## InP (dopant: Cd, dopant density: 1.2×10¹⁵/cm³, applied strain: +0.52%)
VASP (PBEsol) results
remark: the next with an even envelope
energy splitting to the next level: 21.4 meV

## silicon doped with gallium to 8×10¹⁵ cm⁻³ under a strain of +0.35%
VASP (PBEsol) results
remark: the next with an even envelope
energy splitting to the next level: 23.5 meV